{"formula": "sinoite (disilicon dinitride oxide)", "case": "silicon-site chromium, net spin 3 μB at charge -3 and 4 μB at charge -4", "xc": "DFT (r2SCAN)", "remark": "one charge is never the lowest (negative U); the same atoms are lower as another defect; the spin is unsure; an unsure charge correction; one charge would lose its carrier to a band; such energies were too low in their lab check", "E_abs for electron photoemission to the conduction band from q = -4 (vertical) [eV]": 0.77, "vertical transition energy for radiative hole capture, initial charge state -4 [eV]": 4.86}
{"formula": "pristine monoclinic ZrO₂(1̄11)", "case": "C atom (in C12H10Co2O6; bonded to O and Co; one of 5 alike) of reacted dicobalt hexacarbonyl tert-butylacetylene (rearranged), coverage 0.75 per nm²", "xc": "PBEsol ΔSCF on r²SCAN+rVV10 geometries", "remark": "its lab check passed, but had no case like this; other products may be lower; less sure, as electrons probably drifted into a level that the hole pulls down", "C 1s BE (vs. E_vac of the adsorbate-free surface, one-point calibration to experiment) [eV]": 292.91}
{"formula": "Ta₂N (ditantalum nitride)", "sg": "P3̄1m, no. 162", "case": "potassium diffusion by exchange with a vacancy, on Ta's site, paired with a vacancy of Ta", "xc": "RPBE on r²SCAN geometries", "remark": "the same calculation in r2SCAN missed its lab check", "activation energy of diffusion at a fixed vacancy concentration [eV]": 3.36}
{"formula": "amorphous TiSi2O6", "case": "one CH4 molecule, at one cell's lowest site, centred 3.01 Å from the nearest atom of the undisturbed glass, closest contact H to O 2.42 Å", "xc": "r²SCAN+rVV10", "remark": "not checked against measurements; a learned potential made the glass", "incorporation energy relative to the isolated gas species (negative if bound) [eV]": -0.31, "zero-point energy (ZPE) contribution to the energy of solution [eV]": 0.05}
{"formula": "bimolecular gas-phase exchange BHCl₂ + SiH₄ → BH₂Cl + SiH₃Cl", "xc": "ωB97X-D3(BJ)", "reaction entropy change ΔS at 298 K and a pressure of 1 bar [J/(mol K)]": 12.4, "zero-point energy correction to the reaction enthalpy [kJ/mol]": 3.3}
{"formula": "Si-H bond cleavage in SiH(GeH₃)(OH)-H (SiGe cluster model) by aqueous HF₂⁻", "case": "3 further explicit waters, etchant at 1 mol/L, associative path", "xc": "r²SCAN-D4/SMD//B3LYP-D4", "remark": "this method missed its lab check; the change with temperature is unreliable", "log₁₀(k_TST/s⁻¹) per bond (80 °C, [etchant] = 1 M)": 3.4}
{"formula": "C-type yttrium oxide", "case": "yttrium-site aluminum, charge -1, spin 1/2, on the Y site with 6 O at a mean 2.28 Å, about C1 symmetry, nucleus: Al with 4 O at 1.85 to 1.89 Å, part of the defect, 3.64 Å from the atom with the most spin", "xc": "PBEsol on HSE06 geometries", "remark": "the isotropic part lacks core polarization", "a_iso(²⁷Al) [MHz]": 27.3, "²⁷Al dipolar hyperfine coupling b (A∥ = a_iso + 2b) [MHz]": 0.46}
{"formula": "a free-standing (001) film of 6 cation layers cut from tetragonal (P42/nmc) HfO2", "case": "indexed on a 3.6 × 3.6 × 5.2 Å cell, with 2 H2O taken up on each face per 25 Å² cell", "xc": "LDA on r²SCAN+rVV10 geometries", "remark": "not checked against measurements; the film left that phase as it relaxed, and what it became depends on the search", "surface excess energy per unit area relative to the parent crystal and gaseous H₂O at 0 K, averaged over both sides [J m-2]": -0.867, "relative energy ΔE taking the bulk m-phase (P21/c) and isolated H₂O at 0 K as zero [meV per cation]": -114.7}
{"formula": "chlorinated alpha-Al₂O₃ (0001) with 5.1 terminal Cl per nm² plus 5.1 bridging OH per nm²", "case": "N atom (in C4H13N2Si; bonded to 2 C and Si, and to Al of the surface) of the adsorbed product of the step O-H* + SiH(NMe2)3 → O-SiH(NMe2)2* + HNMe2, coverage 0.73 per nm²", "xc": "HSE06 ΔSCF on r²SCAN+rVV10 geometries", "remark": "its lab check passed, but had no case like this; the product may have lower forms", "N 1s BE (vs. E_vac of the adsorbate-free surface, one-point calibration to experiment) [eV]": 406.81}
{"formula": "Sc(acac)3 adsorbed on Al/Sc-terminated Al3Sc(111) precovered with 15.3 Al per nm²", "case": "2.03 nm² cell, acac: acetylacetonate", "xc": "rev-vdW-DF2", "remark": "the surface itself rearranges; an adsorbed state may be short-lived", "shortest adsorbate-to-substrate Sc–Al bond distance [angstrom]": 3.29, "shortest adsorbate-to-substrate O–Al bond distance [angstrom]": 1.87, "shortest adsorbate-to-substrate C–Al bond distance [angstrom]": 2.11, "longest C–C bond in the adsorbed species [angstrom]": 1.52, "maximum Sc-O bond length within the adsorbate [angstrom]": 2.26, "maximum C-O bond length within the adsorbate [angstrom]": 1.48}
{"formula": "isolated Mn adatom at the B-type step (triangular microfacet) on Ru(0001)", "xc": "r²SCAN+rVV10", "remark": "this method missed its lab check on barriers; the program warned about an electronic state; the slab's magnetism may be an artefact", "upper-terrace surface diffusion activation energy, hop mechanism [eV]": 0.154, "diffusion barrier for hopping along the lower step edge [eV]": 0.259, "step-edge crossing barrier for a downward hop, referenced to the adatom at the upper edge [eV]": 0.670, "excess energy of the hop-down transition state over the terrace-hop transition state [eV]": 0.662, "Ea for step descent by exchange (initial state at the upper step edge) [eV]": 0.951, "Ehrlich–Schwoebel barrier for exchange (step-descent saddle energy minus terrace saddle energy) [eV]": 0.943}
{"formula": "gas-phase proton-transfer reaction Si(CH₃)₄ + N₂H₄ → Si(CH₃)₃(NHNH₂) + CH₄", "xc": "r²SCAN-D4//ωB97X-D3(BJ)", "remark": "the same calculation in ωB97M-V missed its lab check on activation energies", "enthalpy barrier at 298 K with respect to the free reactants on the singlet potential energy surface [kJ/mol]": 196.2}
{"formula": "amorphous In-Ga-O with In:Ga = 1:2", "case": "O atom (bonded to 1 In and 2 Ga; 3.50 Å from the defect) at an O vacancy (charge +2; the missing O was bonded to 1 In and 2 Ga; nearest metals In at 2.4 Å, Ga at 2.5 Å, Ga at 2.6 Å, Ga at 2.8 Å and Ga at 3.2 Å)", "xc": "LAK on r²SCAN geometries", "remark": "such values missed their lab check; a learned potential made the glass; includes a lasting rearrangement of the glass", "nuclear quadrupole coupling constant C_Q of ¹⁷O [MHz]": 4.56}
{"formula": "hydroxylated (0001) surface of wurtzite ZnO with 5.6 bridging OH groups per nm²", "case": "I atom (bonded to Zn of the surface; accepting an H bond from O; one of 2 alike) of reacted SiH2I2 (split into SiH2 (on O) and 2 × I (on Zn)), coverage 0.92 per nm²", "xc": "r²SCAN+rVV10", "remark": "the slab has an unscreened polarization field; other products may be lower", "adsorbate–substrate bond distance d(I–Zn) [angstrom]": 2.62, "H···A hydrogen-bond length (accepted from O) [angstrom]": 2.86, "height z (z = 0 at the top heavy atom of the adsorbate-free surface) [angstrom]": 1.3}
{"formula": "non-polar orthorhombic (Pbcn) HfO2 with Mg on 3.12% of the cation sites and W on 3.12% of the cation sites", "case": "stress-free, one quasi-random Hf30MgWO64 cell", "xc": "DFT (PBEsol)", "remark": "not checked against measurements", "shortest axis of the pseudocubic unit cell [angstrom]": 4.892, "median of the three pseudocubic lattice parameters [angstrom]": 5.194, "longest pseudocubic lattice constant [angstrom]": 5.714}
{"formula": "H-covered Ge(001)-2×1", "case": "reaction GeH3SiH3(g) + H* → GeH3* + SiH4(g) (exchange with a surface group; the molecule's Ge atom gives one of its own H atoms to the leaving group, and takes the surface's) at a surface Ge atom, 2.56 nm² cell", "xc": "r²SCAN+rVV10", "remark": "not checked against measurements", "ΔE_ads before reaction (negative if bound) [eV]": -0.37, "reaction energy from separated reactants to separated products [eV]": -0.40, "ΔE_rxn from the separated reactants to the adsorbed products, prior to desorption [eV]": -0.61, "energy cost of desorbing the gaseous product from the surface [eV]": 0.21}
{"formula": "4H-silicon carbide", "sg": "P6₃mc, no. 186", "case": "silicon-site beryllium, 4H polytype, charge 0, spin 1, on the hexagonal site of Si, about Cs symmetry, nucleus: C with 1 Be at 1.85 Å and 3 Si at 1.86 to 1.88 Å, 3.14 Å from the atom with the most spin", "xc": "hybrid DFT (HSE06)", "smallest-magnitude principal component of the carbon-13 HFC tensor [MHz]": 5.75, "intermediate-magnitude principal value of the ¹³C hyperfine tensor [MHz]": 9.73, "principal ¹³C hyperfine coupling constant of largest magnitude [MHz]": 35.9, "core-polarization contribution to the ¹³C isotropic hyperfine coupling constant [MHz]": -12.8}
{"formula": "MgO", "sg": "Fm-3m", "case": "Na on Mg's site next to Na on Mg's site, in its lowest form at each charge", "xc": "HSEsol", "remark": "the supercell may bias an open shell's anisotropy; not checked against measurements", "(dE_f/dε_∥)_min over orientations, (001) biaxial strain, tension positive, q = -1, EF = E_VBM [meV/%]": -169, "max. slope of formation energy vs. (001) biaxial tensile strain across orientational variants of the defect, q = -1, EF = VBM [meV/%]": -150, "lowest slope of formation energy vs. tensile strain among defect orientations, uniaxial stress along [110], charge -1, Fermi level at the valence band maximum [meV/%]": -96, "maximum strain derivative of the defect formation energy over orientations, uniaxial tension along [110], charge state -1, Fermi level at the VBM [meV/%]": -43}
{"formula": "zircon-type ZrSiO₄", "case": "pair made of zirconium-site lanthanum and zirconium-site lanthanum, charge -1, spin 1/2, about Cs symmetry, nucleus: O with 1 Si at 1.60 Å and 2 La at 2.32 to 2.38 Å, 2.9 Å from the atom with the most spin", "xc": "hybrid DFT (HSE06)", "smallest-magnitude principal value of the ¹⁷O hyperfine tensor [MHz]": 8.08, "intermediate-magnitude principal value of the ¹⁷O hyperfine tensor [MHz]": 8.11, "largest-magnitude principal value of the ¹⁷O hyperfine tensor [MHz]": -50.8, "A_iso^core(¹⁷O) [MHz]": 16.8}
{"formula": "zircon-type hafnium silicate", "case": "pair made of silicon-site phosphorus and hafnium-site yttrium, charge +1, spin 1/2, about Cs symmetry, nucleus: Hf with 8 O at 2.05 to 2.27 Å, 2.25 Å from the atom with the most spin", "xc": "hybrid DFT (HSE06)", "spin-up minus spin-down electron count in the atom's Voronoi cell [electrons]": -0.009, "site-projected net spin of p character (PAW sphere) [electrons]": -0.001, "d-projected spin magnetization within the atom's PAW sphere [electrons]": -0.009}
{"formula": "bond-switching model of amorphous SiO₂ at normal density", "case": "one HCl molecule, at one cell's bottleneck, in a ring of 9 Si and 9 O atoms, centred 1.92 Å from the nearest atom of the undisturbed glass, closest contact H to O 2.20 Å", "xc": "rev-vdW-DF2 on r²SCAN+rVV10 geometries", "remark": "not checked against measurements; the glass is a bond-switching model", "permeation barrier (highest point on the lowest-barrier path through the glass, relative to the free gas) [eV]": 1.37, "diffusion barrier (highest point on the lowest-barrier path through the glass, relative to the lowest-energy site) [eV]": 1.77}
{"formula": "dissociation of adsorbed SiBrN(CH₃)₂ into adsorbed N(CH₃)₂ and SiBr on Si-terminated C49 TiSi₂(021) (lattice parameters a < c < b)", "xc": "r²SCAN+rVV10//rev-vdW-DF2", "remark": "not checked against measurements", "reaction energy with each species adsorbed separately [eV]": -0.45}
{"formula": "amorphous In-Ga-Zn oxide (In:Ga:Zn = 1:3:6)", "case": "O atom (bonded to 2 Ga and 1 Zn; 2.64 Å from the defect) at an O vacancy holding one H (charge -1; as H on metal; the missing O was bonded to 1 Ga and 3 Zn; nearest metals Zn at 1.7 Å, Ga at 1.8 Å, Zn at 2.1 Å, Zn at 2.1 Å and Ga at 3.4 Å)", "xc": "HSE06 on r²SCAN geometries", "remark": "such values missed their lab check; a learned potential made the glass; it may ionize in a larger cell; metals trap two of the electrons, and in HSE06 such forms are almost never as stable as charge +1", "nuclear quadrupole coupling constant C_Q of ¹⁷O [MHz]": 4.76}
{"formula": "amorphous Ga-Zn-O with Ga:Zn = 2:1", "case": "H that isn't a hydroxyl's at an O vacancy holding one H (charge 0; with one electron trapped on metals)", "xc": "HSE06 on r²SCAN geometries", "remark": "not checked against measurements; a learned potential made the glass; such forms are almost never the stable ones; some sites may ionize in a larger cell; some sites aren't minima in HSE06", "mean value of the isotropic ¹H hyperfine parameter over 26 sites [MHz]": 52, "isotropic part of the hydrogen-1 hyperfine tensor (lowest of 26 sites) [MHz]": 1.0, "¹H Fermi contact hyperfine coupling (highest of 26 sites) [MHz]": 146, "standard deviation (1σ) of the ¹H isotropic hyperfine coupling constant over 26 sites [MHz]": 50, "¹H isotropic hfc, mean over 3 sites where it bonds to 1 Ga [MHz]": 28, "¹H isotropic hfc, mean over 9 sites where it bonds to 2 Ga [MHz]": 66}